DFT results

ordered Ba₀.₅Sr₁.₅NBr (Pm, #6); PBEsol; average distance from Sr to its 3 nearest neighbors 2.634 angstrom; average distance from Ba to its 3 nearest neighbors 2.703 angstrom